Simulation summary

[r²SCAN ΔSCF on r²SCAN+rVV10 geometries] hydroxylated α-quartz SiO2(0001) (9.7 geminal OH/nm²), N atom (in C12H31N4W; bonded to C and W; N-C 1.43 Å, N-W 1.76 Å) of reacted W(NtBu)2(NMe2)2 (turned into C12H31N4W (with H from the slab, on O)), adsorption density 0.70 nm⁻² (remark: not checked against measurements; other products may be lower): core-level N 1s binding-energy shift (relative to N bonded to C and W in gaseous W(NtBu)2(NMe2)2) = 0.00 eV, initial-state part of the N 1s shift (relative to N bonded to C and W in gaseous W(NtBu)2(NMe2)2) = 0.63 eV, final-state (screening) part of the N 1s shift (relative to N bonded to C and W in gaseous W(NtBu)2(NMe2)2) = -0.63 eV
[r²SCAN ΔSCF] β-trisilicon tetranitride, silver interstitial (Ag_i), charge +1, atom: N with 3 Si at 1.76 to 1.77 Å and 1 Ag at 2.39 Å, 2.4 Å from the defect (remark: such values missed their lab check): N 1s binding energy shift with respect to the corresponding site in the pristine bulk = 0.79 eV, ΔE_B(N 1s) relative to the perfect-crystal N site average = 0.89 eV, initial-state term of ΔE_B(N 1s) (defective minus perfect crystal, same site) = 1.03 eV, final-state contribution to the N 1s core-level shift relative to the same site in the perfect crystal = -0.24 eV